Ru2AlSi [Fm-3m], +1% uniaxial strain along [110]
functional: mTASK
density of states within about 0.2 eV of the Fermi energy: 0.362 states/eV per atom
mean Fermi speed: 7.211 10⁵ m/s

CrB₃ [R3̄m]
functional: DFT-PBEsol
bulk modulus B_0: 267 GPa

PdIn₂ [Fm3̄m]
functional: DFT-r2SCAN
E_f: -0.5 eV/atom

NbRuFe₄ [F4̄3m]
functional: DFT-r2SCAN
volume: 13 Å^3/atom

rutile WO₂, +1% biaxial strain in the (100) plane
functional: DFT-HSE06
calculated band-gap energy: 0.0 eV

Sc2Zr2Si3GeAs4 [Fmm2]
functional: DFT-r2SCAN
E_f: -0.7 eV/atom

AgHg2GaS4 [I-42m]
functional: PET-OMAD-S (machine-learned potential)
modulus of rigidity (Hill average): 17.68 GPa
Hill-averaged Young's modulus: 48.49 GPa
single-crystal elastic constant C11: 77.73 GPa
single-crystal elastic constant C12: 58.01 GPa
single-crystal elastic constant C13: 55.29 GPa
single-crystal elastic constant C33: 74.38 GPa

InSbS₃ [Cmc2₁], on the lattice of InAsS3
functional: MACE-MPA-0+D3(BJ) (machine-learned potential)
lowest optical phonon frequency at Γ (imaginary shown as negative): 34.32 cm-1